Computed values

tetragonal YGe$_{2}$TaO$_{8}$ (space group I$\bar{4}$m2)
functional: GGA-PBEsol
static dielectric constant ε$_{0}$: 14.6

YAgSe2 (space group P-3m1)
functional: r2SCAN+SOC
remark: doubtful: it includes the strain energy of another functional's geometry
enthalpy of formation: -1.42 eV/atom

tetragonal Sc$_{2}$GaAl$_{3}$N$_{6}$ (space group P4mm), Co substituting for Al (site 3 of 3), 1 in 12
functional: PET-OMat-S (machine-learned potential)
energy of substitution: 3.31 eV

tetragonal Ni$_{4}$Cu$_{3}$Al(100) surface (space group I4/mmm), 3.6 Å film
functional: HSE06 hybrid DFT
remark: doubtful: it includes the strain energy of another functional's geometry
surface energy: 1.88 J/m2

monoclinic AgHg$_{2}$InSe$_{3}$S (space group Cm)
functional: mBEEF
enthalpy of formation: -0.34 eV/atom

monoclinic RbAuSeS$_{2}$ (space group C2/c)
functional: GGA-PBEsol
Θ$_{D}$ (elastic): 133.2 K

triclinic Pb$_{3}$Sn$_{2}$HgTe$_{6}$ (space group P$\bar{1}$), Bi substituting for Te (next to 3 Pb and 3 Sn), 1 in 18
functional: BEEF-vdW
density of states within about 0.4 eV of the Fermi energy: 0.321 states/eV per atom

rhombohedral ordered Zr$_{0.75}$Ti$_{0.25}$Se$_{2}$ (space group R$\bar{3}$m), freestanding sheet, 2 layers
functional: HSE06+D3
EA: 5.25 eV

ordered Cd0.2Hg0.8Se0.2S0.2Te0.6 (space group Pm, no. 6)
functional: GGA-PBEsol
theoretical band-gap energy: 0.00 eV

Cs$_{2}$KI$_{3}$, (11$\bar{2}$0) thin film, about 10 Å thick ({110} on the underlying cubic axes), with Na for the outermost Cs
functional: SG4
ionization energy: 5.29 eV

orthorhombic ordered InP$_{0.25}$As$_{0.75}$(010) surface (space group Pmn2$_{1}$), 17.1 Å film
functional: GGA-PBEsol
EA: 4.36 eV

Pt2Ni (space group I41/amd), (001) surface, 22.8 Å film
functional: vdW-DF-C09
work function φ: 5.39 eV

tetragonal CoNi$_{5}$ (space group P4/mmm)
functional: r2SCAN meta-GGA
lattice parameter a: 2.449 Å
lattice parameter c: 10.53 Å
density: 9.259 g/cm3
avg. NN distance r$_{NN}$: 2.449 Å
shortest interatomic distance: 2.449 Å

monoclinic Pb$_{3}$SSe$_{2}$ (space group P2$_{1}$/m)
functional: HSE06 hybrid DFT
lattice parameter a: 7.473 Å
lattice parameter b: 4.314 Å
lattice parameter c: 10.57 Å
density: 7.910 g/cm3
avg. NN distance r$_{NN}$: 3.026 Å
∠(a, c) of the conventional cell: 90.00 °

monoclinic La$_{4}$AuBr$_{5}$ (space group C2/m), I substituting for Br (site 2 of 3), 1 in 15
functional: r2SCAN meta-GGA
energy of substitution: 0.54 eV

monoclinic GeN$_{3}$Br (space group P2$_{1}$/m)
functional: r2SCAN meta-GGA
remark: doubtful
average electron effective mass: 1.34 mₑ